DFT results

compound; system; functional; remark; Gibbs energy of the product complex relative to the separated reactants (25 °C) [kJ/mol]
the aqueous cleavage of the Si-O bond of Si(OH)3-OGe(OH)3 (a cluster model of SiGe's oxide) by HF with HCl; 3 further explicit waters, etchant at 1 mol/L, its parts already together, associative path; ωB97M-V/C-PCM//B3LYP-D4; this method missed its lab check; -2.2
aqueous oxidation of the Si-As bond of SiH2(OH)-AsH2 (a cluster model of arsenic-doped silicon) by H2O2 with F⁻; 3 more explicit waters, c(etchant) = 1 mol/L, etchant preassembled, oxidation in multiple steps; LC-ωPBE-D3(BJ)/SMD//B3LYP-D4; this method missed its lab check; -365.6
aqueous cleavage of the Si-O bond of Si(OH)3-OAs(OH)2 (a cluster model of arsenic-doped oxide) by two HF; 3 extra explicit H2O, [preassociated etchant] = 1 M, associative mechanism; PBE0-D3(BJ)/SMD//B3LYP-D4; this method missed its lab check; -4.8
the aqueous oxidation of the Si-Ge bond of SiH2(GeH3)-GeH3 (a cluster model of SiGe) by H2O2; 6 further explicit waters, etchant at 1 mol/L, multistep oxidation; r²SCAN-D4/SMD//B3LYP-D4; "this method missed its lab check; a structure keeps a stray imaginary mode"; -381.9
rupture of the Si–O bond of the HSQ model compound SiH(OSiH3)2–OSiH3 by the HF2⁻ anion in aqueous media; with 3 extra explicit water molecules and 1 M etchant, via an associative route; ωB97M-V/SMD//B3LYP-D4; this method missed its lab check; 9.3
aqueous cleavage of the Si-O bond of SiF-O at a corner of the cage Si4O6, whose other corners bear H (a cluster model of SiO2) by water (helped by H3PO4); with 3 extra explicit water molecules and 1 M etchant, via an associative route; PBE0-D3(BJ)/SMD//B3LYP-D4; this method missed its lab check; -71.9
the aqueous cleavage of the Si-O bond of Si(OH)2F-OSiH3 (a cluster model of SiO2) by OH⁻; 6 further explicit waters, etchant at 1 mol/L, associative path; ωB97M-V/SMD//B3LYP-D4; this method missed its lab check; -22.8
Si–Ge bond cleavage in Si(OH)3-GeH3 (SiGe cluster model) by OH⁻ and N(CH3)4⁺ in aqueous solution; 3 extra explicit H2O, [preassociated etchant] = 1 M, associative mechanism; ωB97M-V/C-PCM//B3LYP-D4; this method missed its lab check; -109.0
H3PO4-assisted hydrolysis of the Si–N bond in the silicon nitride cluster model SiF3-NHSi(OH)3 in aqueous solution; with 3 extra explicit water molecules and 1 M etchant, via an associative route; ωB97M-V/C-PCM//B3LYP-D4; this method missed its lab check; -35.4
neutral aqueous hydrolysis of Si(OH)F2–OSiH3 (a cluster mimicking SiO2) at the Si–O bond; associative mechanism, in pure water, 2 extra water molecules treated explicitly; LC-ωPBE-D3(BJ)/SMD//B3LYP-D4; this method missed its lab check; 19.7
the aqueous cleavage of the Si-O bond of Si(OH)2F-OSi(OH)3 (a cluster model of SiO2) by water; 2 further explicit waters, in pure water, associative path; ωB97M-V/C-PCM//B3LYP-D4; this method missed its lab check; 20.3